First-principles data

At the r2SCAN meta-GGA level, K2PbP2O7 (P-1) shows an electrons per atom (filled shells, K 3p) of 6.0, a band centre from the valence band top (filled shells, K 3p) of -11.52 eV, an electrons per atom (filled shells, Pb 6s) of 1.9, a band centre from the valence band top (filled shells, Pb 6s) of -4.91 eV, an electrons per atom (filled shells, Pb 6p) of 0.9 and a band centre from the valence band top (filled shells, Pb 6p) of -3.50 eV.
At the r2SCAN meta-GGA level, NpIr3B2 (P6/mmm) shows an electrons per atom (filled shells, B 2p) of 2.5 and a band centre from the Fermi level (filled shells, B 2p) of -5.28 eV.
At the r2SCAN+rVV10 level, Cs4PoO4 (P-1) shows an electrons per atom (filled shells, Cs 5p) of 5.9, a band centre from the valence band top (filled shells, Cs 5p) of -8.53 eV, an electrons per atom (filled shells, Po 6p) of 2.0, a band centre from the valence band top (filled shells, Po 6p) of -4.01 eV, an electrons per atom (filled shells, O 2p) of 5.2 and a band centre from the valence band top (filled shells, O 2p) of -1.92 eV.
According to r2SCAN meta-GGA, Ca2Pd2Sb (C2/c) has an electrons per atom (filled shells, Pd 4d) of 9.6, a band centre from the Fermi level (filled shells, Pd 4d) of -2.89 eV, an electrons per atom (filled shells, Sb 5s) of 1.7, a band centre from the Fermi level (filled shells, Sb 5s) of -9.72 eV, an electrons per atom (filled shells, Sb 5p) of 4.2 and a band centre from the Fermi level (filled shells, Sb 5p) of -3.07 eV.